Simulation summary

* unsupported 5-cation-layer ZrO2 (100) slab cleaved from the tetragonal P42/nmc phase, indexing cell: 3.6 × 3.6 × 5.2 Å, adsorbates: none: r²SCAN+rVV10 (remark: not checked against measurements) cation-plane spacing d(1–2), numbered from the outermost plane, mean of top and bottom 1.362 angstrom, cation-plane spacing d(2–3), numbered from the outermost plane, mean of top and bottom 2.008 angstrom